Calculated properties

* the reaction Si3H8* → SiH3SiH2SiH2* + H* on Si-terminated MnP-type RhSi(011) (axes b < a < c) precovered with 10.1 F per nm², 1.58 nm² cell: RPBE//rev-vdW-DF2 (remark: the surface itself rearranges; the layer rearranges into a lower form than its reference; the layer has a lower arrangement that the search missed; counts from the reactant's rearranged layer; may include a further rebuilding of the surface; a lower path, on which other bonds change too, may exist; the barrier may be too low, as DFT didn't follow the whole path; DFT didn't follow the whole path; the reactant is unbound in this method, so this means little) activation barrier from the adsorbed reactant 0.47 eV
* magnesium difluoride (P42/mnm), rutile type, tensile loading in the [100] direction, transverse and shear stresses relaxed: r2SCAN meta-GGA distance between the Mg-F neighbours that the load stretches most (at 12.5% tensile strain) 2.061 Å, distance between the Mg-F neighbours that the load stretches most (at 15% tensile strain) 2.090 Å, distance between the Mg-F neighbours that the load stretches most (at 17.5% tensile strain) 2.123 Å, distance between the Mg-F neighbours that the load stretches most (at 20% tensile strain) 2.158 Å, distance between the Mg-F neighbours that the load stretches most (at 22.5% tensile strain) 2.199 Å, distance between the Mg-F neighbours that the load stretches most (at 25% tensile strain) 2.244 Å
* amorphous oxide with a metal composition of In:Ga:Zn = 2:3:1, Zn atom (bonded to 4 O; 3.56 Å from the defect) at an O vacancy with one H 2.0 Å away (charge -1; as H on metal; the missing O was bonded to 1 In and 2 Ga; the metals nearest to the vacant site are In at 1.5 Å, Ga at 2.0 Å, Ga at 2.6 Å, Zn at 3.3 Å and Ga at 3.4 Å): HSE06 on r2SCAN geometries (remark: such values missed their lab check; a learned potential made the glass; it may ionize in a larger cell; metals trap two of the electrons, and in HSE06 such forms are almost never as stable as charge +1) quadrupole coupling C_Q of ⁶⁷Zn -25.1 MHz
* antipolar Pbca phase of ZrO2 with Al substituted on 12.5% of the cation sites and 3.12% of the O sites vacant for charge compensation, lattice-matched to the polar phase's (001) plane under -2% biaxial strain, own minimum-energy orientation, cation disorder from a single Zr28Al4O62 SQS: r2SCAN+rVV10 volume per cation site 32.87 Å³, mean in-plane stress (positive if tensile) -0.5 GPa
* Al(Me-amd)Cl2 adsorbed on Al-terminated θ-CuAl2(001), Me-amd: N,N'-dimethylacetamidinate: optB88-vdW//rev-vdW-DF2 (remark: the same calculation in rev-vdW-DF2 missed its lab check on binding energies) harmonic free energy of adsorption at 10 Pa (300 °C) 0.01 eV, harmonic free energy of adsorption at 10 Pa (400 °C) 0.36 eV
* single Ta adatom on monolayer h-BN under 1.5% of biaxial tension: r2SCAN+rVV10 (remark: this method missed its lab check on metal adatoms; the program warned about an electronic state; functionals disagree on its spin) adsorption energy from the free atom (negative if bound) -0.884 eV
* amorphous oxide with a metal composition of In:Ga:Zn = 1:1:2, Ga atom (bonded to 4 O at 1.82 to 1.88 Å), quenched structure 8, no defects: HSE06 on r2SCAN geometries (remark: such values missed their lab check; a learned potential made the glass) quadrupole coupling C_Q of ⁷¹Ga -18.0 MHz
* bare Ge(100), with buckled dimers (p(2×2)), band of the antisymmetric C-H stretch of CH3 bonded to N (the higher in wavenumber of 2 such; 11 modes per cell) at the reacting site after the step Hf(NMe2)4 → Hf(NMe2)3* + NMe2*, 1.3 nm² cell: r2SCAN+rVV10 (remark: the product may have lower forms) harmonic wavenumber of the band's lowest mode 3019 cm-1, harmonic wavenumber of the band's highest mode 3110 cm-1, harmonic wavenumber (as seen by a field normal to the surface) 3041 cm-1, harmonic wavenumber (as seen by a field parallel to the surface) 3055 cm-1
* amorphous oxide with a metal composition of In:Ga:Zn = 1:2:1, Ga atom (bonded to 4 O; 3.33 Å from the defect) at an O vacancy holding one H (charge -1; as H on metal; the missing O was bonded to 1 In and 2 Ga; nearest metals Ga at 1.9 Å, In at 2.0 Å, Ga at 2.5 Å, Zn at 2.7 Å and In at 3.1 Å): HSE06 on r2SCAN geometries (remark: such values missed their lab check; a learned potential made the glass; metals trap two of the electrons, and in HSE06 such forms are almost never as stable as charge +1; includes a lasting rearrangement of the glass) quadrupole coupling C_Q of ⁷¹Ga 19.1 MHz
* amorphous In2O3 (a-In2O3), O atom (bonded to 4 In; 3.20 Å from the defect) at an O vacancy holding two H (charge +2; as one H on metal and a hydroxyl; the missing O was bonded to 4 In; nearest metals In at 2.1 Å, In at 2.1 Å, In at 2.4 Å, In at 2.6 Å and In at 3.5 Å): r2SCAN meta-GGA (remark: not checked against measurements; a learned potential made the glass; without the cell's charged background, about 0.2 eV higher per unit of positive charge; with the core hole its sign may differ) initial-state O 1s binding-energy shift (relative to its element's mean in the defect-free film) 0.49 eV, initial-state O 1s binding-energy shift (relative to the same atom without the defect) 0.04 eV
* gas-phase ligand exchange MoO2(acac)2 + SiH2I2 → MoO2(acac)I + SiH2IOC(CH3)(CHC(CH3)(O)), acac: acetylacetonate: PBE0-D3(BJ)//ωB97X-D3(BJ) (remark: not checked against measurements; a far lower saddle may exist) activation enthalpy at 298 K (from separated reactants, singlet path) 22.0 kJ/mol
* amorphous ternary oxide containing indium and zinc in a mole ratio of 1 to 2, Zn atom (neighbours O at 1.97, 2.00, 2.16 and 2.17 Å; H at 1.76 Å; nearest metal Zn at 2.66 Å; 1.76 Å from the defect) at an O vacancy holding one H (charge -1; as H on metal; the missing O was bonded to 2 In and 2 Zn; nearest metals Zn at 1.9 Å, In at 1.9 Å, Zn at 2.4 Å, In at 2.6 Å and Zn at 3.0 Å): LAK on r2SCAN geometries (remark: such values missed their lab check; a learned potential made the glass; it may ionize in a larger cell; metals trap two of the electrons, and in HSE06 such forms are almost never as stable as charge +1; the sign means little, as η is near 1) quadrupole coupling C_Q of ⁶⁷Zn 15.9 MHz, field-gradient asymmetry η 0.91
* [Bi(C2HO4)(H2O)6]²⁺ complex in water, dodecahedral, singlet, ligand bound by 2 carboxyl O, protonated at carboxyl O; ligand, in any protonation state: oxalate: ωB97M-V/SMD//B3LYP-D4 with 12 explicit outer waters total intrinsic atomic orbital charge on the outer waters 0.59 e
* freestanding (101)-oriented rutile GeO2 (P42/mnm) film 6 cation layers thick, lateral cell dimensions optimized, as-cut areas used, no adsorbates: LDA on r2SCAN+rVV10 geometries (remark: not checked against measurements) surface energy (mean of both faces) 1.88 J/m2, energy relative to the bulk rutile (P42/mnm) phase 453.3 meV per cation, magnitude of the difference between its faces' vacuum levels 0.00 eV
* O2 on the dmpd-covered Ru(10-15) surface (1.2 dmpd nm⁻²), 1.69 nm² cell, dmpd: 2,4-dimethylpentadienyl: rev-vdW-DF2 (remark: an adsorbed state may be short-lived; it may split as it lands) net Bader charge on the adsorbate -0.86 e, work function change on adsorption 0.22 eV, highest harmonic wavenumber of the adsorbate 606 cm-1
* Sc in place of one Ni atom in the top plane of the ferromagnetic Ni(111) surface: BEEF-vdW on rescaled rev-vdW-DF2 geometries (remark: the same calculation in rev-vdW-DF2 missed its lab check on pure metals) substitution energy (Sc taken from solid Sc, Ni returned to ferromagnetic solid Ni) -1.72 eV, segregation energy (from the like site 4.0 Å deep, negative if this site is favored) -0.70 eV